Formula, Space group, Functional, E_form [eV/atom]
SnIrHf, #216, PBEsol, -0.71